gas-phase reaction Se(NiPr2)2 → SeH(NiPr2) + iPrN=CMe2 / ωB97M(2)//PBE0-D3(BJ) (remark: not checked against measurements) / ΔH_298K for the reaction: 23.9 kJ/mol
the gas-phase ligand exchange Pt(CH3)2(CO)2 + Zn(C2H5)2 → Pt(C2H5)(CH3)(CO)2 + Zn(C2H5)(CH3) / r2SCAN-D4//ωB97X-D3(BJ) (remark: not checked against measurements) / 298 K reaction enthalpy: -11.4 kJ/mol
the gas-phase insertion MoOF4 + SiCl2 → MoO(SiCl2F)F3 / ωB97M-V//ωB97X-D3(BJ) (remark: this method missed its lab check on transition metals' reaction enthalpies) / 298 K reaction enthalpy: -176.4 kJ/mol / Gibbs free energy of reaction at 100 °C and 1 bar: -118.4 kJ/mol / Gibbs free energy of reaction at 200 °C and 1 bar: -102.0 kJ/mol / Gibbs free energy of reaction at 300 °C and 1 bar: -85.7 kJ/mol / Gibbs free energy of reaction at 400 °C and 1 bar: -69.4 kJ/mol
gas-phase reaction ScH3 + H2O → ScH2(OH) + H2 / ωB97M(2)//PBE0-D3(BJ) (remark: not checked against measurements) / ΔH_298K for the reaction: -197.9 kJ/mol
gas-phase reaction SiH3(NHtBu) → SiH2 + tBuNH2 / PBE0-D3(BJ) (remark: not checked against measurements) / ΔH_298K for the reaction: 279.2 kJ/mol / molar reaction entropy Δ_rS_m at 298 K and 1 bar: 153 J/(mol K)
the gas-phase reaction cyclo[CH2CH2CH2CH2CHCH] → cyclo[CH2CH2CHCH2CHCH] + H / r2SCAN-D4//PBE0-D3(BJ) (remark: not checked against measurements) / ΔH_298K of reaction: 386.8 kJ/mol
MoOCl$_{3}$ + CH$_{3}$OH → MoO(CH$_{3}$O)Cl$_{2}$ + HCl (gas-phase protonolysis) / CCSD(T)//ωB97X-D3(BJ) (remark: the same calculation in ωB97M-V missed its lab check on transition metals' reaction enthalpies) / 298 K reaction enthalpy: -2.7 kJ/mol
the gas-phase reaction CH3NC(CH3)NCH2 → CH3C(N)NCH2 + CH3 / r2SCAN-D4//PBE0-D3(BJ) (remark: not checked against measurements) / ΔH_298K of reaction: 285.7 kJ/mol
gas-phase reaction Ti(MeCp)(NMe2)3 → Ti(MeCp)H(NMe2)2 + MeN=CH2 / PBE0-D3(BJ) (remark: not checked against measurements) / ΔH_298K for the reaction: 177.8 kJ/mol / molar reaction entropy Δ_rS_m at 298 K and 1 bar: 172 J/(mol K)
the gas-phase reaction Al(C2H5)Cl2 → AlHCl2 + C2H4 / r2SCAN+rVV10//PBE0-D3(BJ) (remark: the same calculation in ωB97M-V missed its lab check) / ΔH_298K of reaction: 138.1 kJ/mol
MoO$_{2}$Cl$_{2}$ + HCOOH → MoO$_{2}$(HCOO)Cl + HCl (gas-phase protonolysis) / PBE0-D3(BJ)//ωB97X-D3(BJ) (remark: the same calculation in ωB97M-V missed its lab check on transition metals' reaction enthalpies) / 298 K reaction enthalpy: 29.0 kJ/mol
the gas-phase protolysis Ru(EtCp)(dmpd) + HI → Ru(EtCp)I + Hdmpd, Hdmpd: 2,4-dimethyl-1,3-pentadiene, dmpd: 2,4-dimethylpentadienyl / PBE0-D3(BJ)//ωB97X-D3(BJ) (remark: the same calculation in ωB97M-V missed its lab check on transition metals' reaction enthalpies) / 298 K reaction enthalpy: 86.3 kJ/mol
the gas-phase protolysis SiH2Cl2 + HCl → SiHCl3 + H2 / CCSD(T)//ωB97X-D3(BJ) / 298 K reaction enthalpy: -79.8 kJ/mol
gas-phase reaction BHI2 → BHI + I / rev-vdW-DF2//PBE0-D3(BJ) (remark: not checked against measurements) / ΔH_298K of reaction: 338.7 kJ/mol
gas-phase reaction HfCl4 + Si(OCH3)(OSiH3)3 → Hf(OSi(OSiH3)3)Cl3 + CH3Cl, second reactant: a molecular model of a methoxy group; surface modeled: silica / PW6B95-D3(BJ)//ωB97X-D3(BJ) (remark: not checked against measurements) / 298 K reaction enthalpy: -41.9 kJ/mol
gas-phase silylation Rh(C2H4)2(acac) + Si2H6 → Rh(C2H4)2(SiH3) + SiH3OC(CH3)(CHC(CH3)(O)), acac: acetylacetonate / PBE0-D3(BJ)//ωB97X-D3(BJ) (remark: not checked against measurements) / 298 K reaction enthalpy: 29.7 kJ/mol
gas-phase reaction Hf(nPr)Cl3 → HfHCl3 + propene / CCSD(T)//PBE0-D3(BJ) (remark: not checked against measurements) / ΔH_298K for the reaction: 125.8 kJ/mol
the gas-phase abstraction In(CH3)3 + OH → In(CH2)(CH3)2 + H2O / r2SCAN-D4//ωB97X-D3(BJ) / 298 K reaction enthalpy: -76.8 kJ/mol
gas-phase reaction SnMe3(vinyl) → SnHMe3 + C2H2 / CCSD(T)//PBE0-D3(BJ) (remark: not checked against measurements) / ΔH_298K for the reaction: 155.4 kJ/mol
gas-phase oxidative addition Ru(C2H5)Cp(CO) + NH3 → RuH(C2H5)(NH2)Cp(CO) / PW6B95-D3(BJ)//ωB97X-D3(BJ) (remark: the same calculation in ωB97M-V missed its lab check on transition metals' reaction enthalpies) / 298 K reaction enthalpy: 83.6 kJ/mol
the gas-phase reaction BiH2(OtBu) → BiH2(OH) + Me2C=CH2 / PBE0-D3(BJ) (remark: not checked against measurements) / ΔH_298K for the reaction: 65.6 kJ/mol / molar reaction entropy Δ_rS_m at 298 K and 1 bar: 174 J/(mol K)
gas-phase reaction WH2Cp2 → WCp2 + H2 / ωB97M(2)//PBE0-D3(BJ) (remark: not checked against measurements) / ΔH_298K of reaction: 196.6 kJ/mol
gas-phase reaction Al(N(CH3)2)3 → Al(CH3NCH2)(N(CH3)2)2 + H / CCSD(T)//PBE0-D3(BJ) (remark: not checked against measurements) / ΔH_298K of reaction: 378.9 kJ/mol
gas-phase reaction Ta(NEt2)5 + H2O → Ta(NEt2)4(OH) + HNEt2 / r2SCAN-D4//PBE0-D3(BJ) (remark: not checked against measurements) / ΔH_298K for the reaction: -65.0 kJ/mol
the gas-phase reaction MoO2Cl2 + HF → MoO2FCl + HCl / CCSD(T)//PBE0-D3(BJ) (remark: not checked against measurements) / ΔH_298K for the reaction: 9.7 kJ/mol
gas-phase reaction SiBr2(CH3)2 → SiBr2CH3 + CH3 / rev-vdW-DF2//PBE0-D3(BJ) (remark: not checked against measurements) / ΔH_298K of reaction: 359.4 kJ/mol
the gas-phase reaction CH3I → CH3 + I / r2SCAN-D4//PBE0-D3(BJ) / ΔH_298K of reaction: 215.7 kJ/mol
gas-phase reaction ZnMe(NEtMe) → ZnHMe + MeN=CHMe / CCSD(T)//PBE0-D3(BJ) (remark: not checked against measurements) / ΔH_298K for the reaction: 98.0 kJ/mol
gas-phase ligand exchange Ir(MeCp)(chd) + AlCl3 → Ir(chd)Cl + Al(MeCp)Cl2, chd: 1,3-cyclohexadiene / PBE0-D3(BJ)//ωB97X-D3(BJ) (remark: not checked against measurements) / 298 K reaction enthalpy: 144.1 kJ/mol
gas-phase reaction Mo(OEt)5 → Mo(OH)(OEt)4 + C2H4 / ωB97M-V//PBE0-D3(BJ) (remark: not checked against measurements) / ΔH_298K for the reaction: 59.9 kJ/mol / ΔG$_{r}$ at 298 K and 1 bar: 12 kJ/mol / ΔG$_{r}$ at 500 K and 1 bar: -22 kJ/mol / ΔG$_{r}$ at 700 K and 1 bar: -57 kJ/mol
the gas-phase reaction Mo(cyclo[CH2CHCHCHCHCHCH])(CO)2 + SiH(OSiH3)3 → MoH(cyclo[CH2CHCHCHCHCHCH])(Si(OSiH3)3)(CO)2, second reactant: a molecular model of a hydride; surface modeled: silica / ωB97M-V//ωB97X-D3(BJ) (remark: not checked against measurements; the bond is only partly broken in the product) / 298 K reaction enthalpy: -127.1 kJ/mol / Gibbs free energy of reaction at 100 °C and 1 bar: -48.2 kJ/mol / Gibbs free energy of reaction at 200 °C and 1 bar: -27.0 kJ/mol / Gibbs free energy of reaction at 300 °C and 1 bar: -6.0 kJ/mol / Gibbs free energy of reaction at 400 °C and 1 bar: 14.9 kJ/mol
gas-phase reaction C2H2 → CHC + H / ωB97M(2)//PBE0-D3(BJ) / ΔH_298K of reaction: 565.8 kJ/mol